Simulation summary

[PBE] tetragonal Br1 Na2 P1 Rb2 [P4mm, No. 99] (remark: doubtful: the gap is so narrow that the bands may be inverted): hole effective mass (harmonic mean over directions) = 0.288 m_e
[r2SCAN] SrC2N2Se2 [C2/c] (remark: doubtful): hole effective mass (harmonic mean over directions) = 1.811 m_e